Crystal  Symmetry  System  Functional  Theoretical band gap [eV]
Bi2Sb4SeTe8  #8  +3.6% biaxial (001) strain at constant perpendicular cell length  evGW0@r2SCAN  0.5
CdZn7Te8  #156  -  B1WC  1.8